Simulation summary

vdW-DF-cx predicts that Ga7P6Sb in R3m, #160 (remark: doubtful: the gap is so narrow that the bands may be crossed or inverted) has a computed energy band gap of 0.02 eV.

r²SCAN predicts that Ta5AlC2 in P-6m2 has a cell volume per atom of 14.7 Å^3/atom.

r²SCAN predicts that Pb3Si13 in R3m, #160 has a cell volume per atom of 23.2 Å^3/atom.

r²SCAN predicts that PdRuF6 in P312 has a N(E) within ~0.2 eV of E_F of 0.515 states/eV per atom and a max. atomic spin moment m_s of 1.434 Bohr magnetons.

WC gives Ge8Pd3Pt3 in P2/m, #10 a N(E) within ~0.4 eV of E_F of 0.358 states/eV per atom.

r²SCAN predicts that CoHf4P in P4/mcc, #124 has a calculated density of 12.55 g/cc, a mean distance to the closest neighbouring atom of 2.669 Å, a unit cell dimension a of 6.285 Å, a unit-cell parameter c of 5.385 Å and a ⟨d_NN⟩ (Hf site, 15-fold coordination) of 3.120 Å.

optB88-vdW predicts that VNbO5 in P4/nmm has a cell volume per atom of 13.4 Å^3/atom.

GGA-PBEsol gives Br3PbTl in R-3c, #167 a hole eff. mass (directional harmonic avg.) of 0.294 m_e and a relative energy vs. the Pnma polymorph of 51.95 meV/atom.